[GGA-PBEsol] Fe4Pt3Ni2 [C2/m, #12]: net moment = 1.48 μB per atom
[GGA-PBEsol] Mn2CuGa [F-43m, #216]: energy of formation = -0.03 eV per atom